formula & space group & case & method & remark & result \\
\hline
RhSnTe & P2$_1$/c & (110) face, 8.8 Å film & vdW-DF3-opt2 & doubtful: it includes the strain energy of another functional's geometry & E$_{surf}$ 1.24 J m-2 \\
GaAl$_2$P$_3$ & P6$_3$mc & neutral v$_{Ga}$ defect, 36-atom cell & r²SCAN+D3(BJ) & doubtful: the moment doesn't fit the electron count, so bands are partly filled on this k-mesh & theoretical largest eigenvalue gap in the neighborhood of the Fermi level 1.273 eV; theoretical HOMO-LUMO gap 0.000 eV \\